crystal  case  theory  remark  result
gas-phase dissociation Mg(OH)(dmap) → Mg(OH) + dmap  dmap: 1-dimethylamino-2-propoxo  PBE0-D3(BJ)//ωB97X-D3(BJ)  not checked against measurements  bond dissociation energy (BDE) at 0 K 4.56 eV
gas-phase reaction TiH2I2 + H2 → TiH3I + HI  -  ωB97X-D3(BJ)  -  entropy of reaction at 298 K and 1 bar 22.1 J/(mol K); zero-point energy correction to the reaction enthalpy -0.1 kJ mol⁻¹
zero-bias junction of w-Al0.67Sc0.33N(0001) with Ti-terminated TiN(111) on both sides  8 cation planes thick, ordered alloy with zigzag chains of the rarer cation, rock-salt TiN strained to fit the film, single domain, with 1/3 O added for each outermost cation at its top interface, at the bottom electrode  r2SCAN+rVV10  this method missed its lab check; the electrode is strained by up to 5.6%; an interface reacted; sensitive to spin; carriers spilled into the film in r2SCAN+rVV10, so barriers and fields reflect a pinned band edge, not the interface; includes any change in the interface's bonding  electron barrier change ΔΦn upon polarization switching (away from the electrode minus toward it) -1.15 eV; effective screening length of the metal–ferroelectric interface -0.043 Å
hydroxyl-covered monoclinic ZrO2(001) with a bridging OH density of 7.5 × 10¹⁴ cm⁻²  O atom (in C5H7O2; bonded to C; accepting 2 H bonds from O) of reacted acetylacetone (enol) (split into C5H7O2 (on Zr) and H (on O)), areal coverage of 0.93 per square nanometer  PBEsol ΔSCF on r2SCAN+rVV10 geometries  its lab check passed, but had no case like this; other products may be lower  binding energy Eb of the oxygen 1s level with respect to the vacuum level of the surface without adsorbates (calibrated to one measured line) 536.14 eV; O 1s core-level shift with respect to the substrate line 1.01 eV
Mg at the Σ5 (001) twist grain boundary in fcc Ir  substituting on the most compressed Ir site, one solute atom per 0.74 nm²  r2SCAN  this method missed its lab check  energy of the segregated solute minus that of the solute on a substitutional site in bulk Ir 0.02 eV
near-interface O vacancy in HfO2/Ge(001)  2.4 Å into the amorphous HfO2 from interface 1, the upper (001) face of Ge against HfO2, at a site bonded to 3 Hf, Fermi level at the VBM of Ge, against O2 molecules  r2SCAN  one site in one model; a lower structure may be missing; not checked against measurements  E_form(q = +2) 2.89 eV
initially bare amorphous InGaZnO4, then modified (added HCl: 7.7 per nm²)  recoil ejection of ZnCl from the surface, kick along the outward normal to the group ZnCl as a whole with ligands that it shared with its neighbours, which has 1 Zn-O, 2 Zn-Cl and 1 Cl-Zn bonds to the surface and whose Zn lies 0.91 Å below the highest atom, 1.16 nm² cell at 0 K  r2SCAN molecular dynamics  not checked against measurements; a learned potential made the glass  residual outward E_trans of escaped ZnCl2 (est., E_recoil = 6.186 eV) 1.03 eV; residual outward E_trans of escaped ZnCl2 (est., E_recoil = 10.31 eV) 4.48 eV
zinc-blende SiGe  P_Si-V_Si pair, ordered compound, not a random alloy, M_tot(q = -2) = 1 μB, M_tot(q = -3) = 0 μB  DD-r2SCAN + one-dimensional multiphonon theory with HSE06 coupling  the same atoms are lower as another defect; such values missed their lab check badly, and real capture can be far faster  electron capture cross section by direct multiphonon emission at 300 K for the defect in charge state -2 6e-19 cm²